First-principles data

Formula, Case, Method, Remark, "Co 2p3/2 binding energy (referenced to the Fermi level, calibrated to one measured line) [eV]"
clean Co(0001) surface, surface Co atom (bonded to 9 Co; level with the surface's top heavy atom; one of 16 alike), RPBE ΔSCF on r²SCAN+rVV10 geometries, "its calibration, in a metal, may not carry over; about the mean of a spin-split line", 778.14
"bare CoSi2(111), ending in a Si-Co-Si trilayer", "surface Co atom (bonded to 7 Si, and to Si of the adsorbate; 0.5 Å below the adsorbate-free surface's top heavy atom; one of 2 alike) beside reacted trisilylamine (split into H7NSi3 (on Co and Si), H (on Co) and H (on Co and Si)), coverage 0.91 per nm²", r²SCAN ΔSCF on r²SCAN+rVV10 geometries, "its lab check passed, but had no case like this; its calibration, in a metal, may not carry over; other products may be lower", 778.87